Task: estimate the r2SCAN result for intermetallic SrMg₄Ga₂ in Cmmm, #65.
Answer: L* 85, a* 2, colour coordinate b* 1 and C* 2